Calculated properties

Ba2LaTaO6 [C2/m], Sc substituting for Ta, 1 in 4 / r²SCAN+rVV10 / substitution energy E_sub 4.73 eV
CaBi2ZrO6 [R3], tin substituting for bismuth (site 2 of 2), 1 in 8 / SOGGA (remark: doubtful: it includes the strain energy of another functional's geometry) / substitution energy E_sub 0.44 eV
A15 Nb3Si, tantalum substituting for niobium, 1 in 24 / r²SCAN+D3(BJ) / substitution energy E_sub 0.15 eV
In5GaP5Sb [Pmm2], Se substituting for P (site 3 of 5), 1 in 20 / mBEEF (remark: doubtful: it includes the strain energy of another functional's geometry) / substitution energy E_sub 0.34 eV
NaLa2TaO6 [R3], F substituting for O (site 1 of 2), 1 in 24 / SevenNet-0 (machine-learned potential) / substitution energy E_sub -0.08 eV
FeNiB [Pnma], oxygen substituting for boron, 1 in 8 / OFR2 (remark: doubtful: it includes the strain energy of another functional's geometry) / substitution energy E_sub 0.74 eV
cubic CaSiO3 perovskite [Pm-3m], Be substituting for Si, 1 in 7 / PET-OMat-S (machine-learned potential) / substitution energy E_sub 3.97 eV
RuIrO4 [Cmmm], chlorine substituting for oxygen (next to 2 Ir and 1 Ru), 1 in 16 / DFT (PBEsol) / substitution energy E_sub 2.82 eV